Within PET-MAD-S 1.6 (machine-learned potential), KNa₂VO₄ (I4̄2m, No. 121) (under 5 GPa pressure) (remark: without LO-TO splitting) is found to have a highest zone-center phonon frequency of 846 cm-1. MgZn₅SSe₅ (Cm, No. 8) was studied in N12, where its mean electron effective mass equals 0.12 m_e. BeZn3S4 (P-43m) (+0.8% uniaxial strain along [001]) was studied in PBEsol, where its lowest optical phonon at the zone centre (negative if imaginary) equals 95.59 cm⁻¹, its mean electronic relative permittivity equals 5.887, its long-wavelength refractive index (mean over directions) equals 2.426 and its birefringence (extraordinary less ordinary index) equals 0.009. AlN (R3m, No. 160) (under 5 GPa pressure) was studied in PBEsol, where its lowest optical phonon at the zone centre (negative if imaginary) equals 136.2 cm⁻¹, its mean lattice thermal conductivity at 300 K equals 234.6 W/(m K), its lattice thermal conductivity across the c axis at 300 K equals 258.4 W/(m K) and its mean lattice thermal conductivity at 300 K with a single isotope of each element equals 234.9 W/(m K). Measurements on AlN (P63mc) at ambient pressure find a thermal conductivity of 260 W/(m K) (ceramic, >99.8% purity) and a thermal conductivity of 285 W/(m K) (300 K). Within PBEsol+SOC, CdBi3N (Pm-3m) is found to have a density of states within about 0.2 eV of the Fermi level of 0.596 states/eV per atom. Ti2Mo2S5Se3 (P3m1) was studied in rVV10, where its lowest optical phonon at the zone centre (negative if imaginary) equals 14.68 cm⁻¹. Within r²SCAN, Hf3ZrTa2N6 (C2) is found to have a calculated band gap of 0.00 eV. WNi₄Cu (F4̄3m, No. 216) was studied in MACE-MPA-0 (machine-learned potential), where its longitudinal speed of sound in a polycrystal equals 5.966 km/s, its transverse speed of sound in a polycrystal equals 3.094 km/s and its elastic Debye temperature equals 453.8 K. Fe₂AlGa₃O₈ (R3̄m, No. 166) was studied in LDA (remark: not the ground state; doubtful: it includes the strain energy of another functional's geometry), where its formation energy equals -2.10 eV/atom. Cs₂BaSrF₆ (Fm3̄m, No. 225) was studied in r²SCAN, where its mean electron effective mass equals 0.48 m_e. antiperovskite Sc₃InN (Pm3̄m, No. 221) ([111] axis strained uniaxially by -3%) was studied in LDA (remark: without LO-TO splitting), where its highest zone-center phonon frequency equals 530 cm-1. Within MACE-MPA-0 (machine-learned potential), Nb₄Cu (C2/m, No. 12) is found to have a volume of 17.2 Å³/atom.